hydroxylated (101) face of α-cristobalite SiO2 with 4.9 OH nm⁻² present as single silanols, band of the symmetric Si-C stretch of CH3 bonded to Si (mixed with the symmetric Si-O stretch of O bonded to two Si; one mode per cell) at the reacting site before the step O-SiMe3* + SiH(NMe2)3 → O-SiH(NMe2)2* + SiMe3(NMe2) (earlier: SiMe3(NMe2) binds at O-H and loses NMe2 as HNMe2), 1.6 nm² cell / GGA-PBEsol (remark: not checked against measurements; less sure, as it couples to atoms that were held; rough, from few k-points) / infrared intensity per cell, sum of the two in-plane polarizations: 1.1 km/mol